Simulation summary

transition-state theory on optB88-vdW//r2SCAN+rVV10 gives the reaction O-[C3H9Si]* + AlCl3 → O-AlCl2* + [C3H9Si]Cl at a full inhibitor layer of (dimethylamino)trimethylsilane (bound by SiMe3(NMe2) + H* → SiC3H9* + C2H7N; 2.8 per nm²) on a-SiO2 with a surface OH coverage of 4.1 per nm² (supercell area 1.45 nm², p_gas = 10 Pa) (remark: not checked against measurements; one patch of a glass that a learned potential made; the slab has a lower form; with estimated vibrations) an Arrhenius activation energy at 250 °C, relative to the adsorbed state of 1.15 eV, a log10 of the surface reaction rate constant relative to the adsorbed state, k in s⁻¹, T = 250 °C of 1.6, a log10(k_−1/s⁻¹) for the reverse step at 250 °C of 6.5 and a log10 of the reactive sticking coefficient at 250 °C of -7.7.

transition-state theory on r2SCAN+rVV10 predicts that the reaction O-H* + MoCl5 → O-MoCl4* + HCl at a full inhibitor layer of butyl(dimethylamino)dimethylsilane (bound by SiMe2(nBu)(NMe2) + H* → SiC6H15* + C2H7N; 2.7 per nm²), less one molecule per cell, on amorphous Al2O3 with 7.2 OH per nm² (1.11 nm² cell, gas at 10 Pa) (remark: not checked against measurements; an unconfirmed saddle; one patch of a glass that a learned potential made; the reference layer relaxed to a lower form; the slab has a lower form; with estimated vibrations) has an Arrhenius activation energy at 400 °C, relative to the adsorbed state of 1.11 eV, a base-10 logarithm of the Arrhenius A factor for reaction from the adsorbed precursor state in s⁻¹ at 400 °C of 13.2, a log10 of the surface reaction rate constant relative to the adsorbed state, k in s⁻¹, T = 400 °C of 4.9 and a log10 of the reactive sticking coefficient at 400 °C of -4.5.